{"formula": "MgCoPd6", "sg": "#123", "xc": "DFT (r2SCAN)", "Js [T]": 0.33, "DOS spin polarization at EF [%]": -40}